Computed values

crystal	space group	case	theory	remark	result
Mo(110) whose terrace holds 3.6 F atoms per nm²	-	etch step *MoOF3 + *F → MoOF4(g) (the Mo is an adatom, and takes F from the terrace), lateral cell area of 1.12 nm²	RPBE//r2SCAN+rVV10	not checked against measurements	energy of reaction forming the adsorbed product, lowest-energy structure found 0.41 eV
amorphous hydrogenated silicon carbonitride (a-SiCN:H) containing 21 at.% hydrogen (Si46N32C26H28 model)	-	one NH3 molecule, at the bottleneck of one cell, ring of 8 Si, 3 C and 5 N atoms, centered 1.33 Å from the nearest atom of the unperturbed glass, shortest contact H–H 1.70 Å	transition-state theory on r2SCAN+rVV10	not checked against measurements; the glass is a bond-switching model; bonds of the glass change; may hold only below about 10^0 Pa; for the intact gas, which may also react with the glass; counted from a lower form of the glass; a lower path may be missing; uncertain by an order of magnitude or more; a real film may be far more permeable	log10 of that cell's dilute-gas permeability in mol/(m s Pa) at 25 °C -61.2
ZnS	F-43m	interstitial Frank partial, b = 1/3⟨111⟩, ξ = ⟨110⟩, SF plane (111), best core geometry from the search, dipole configuration under periodic boundary conditions, core spacing 19 Å	r2SCAN	not checked against measurements	minimum Zn-S bond length at the Zn core 2.27 Å; maximum Zn–S bond length at the Zn core 2.48 Å; shortest Zn-Zn bond length at the Zn core 2.38 Å; maximum Zn–Zn bond length at the Zn core 2.53 Å
h-BN	P63/mmc	Mn on B's site	HSE06	this method missed its lab check on levels	300 K emission peak width (FWHM) for capture of a VBM hole by the -1 charge state 0.57 eV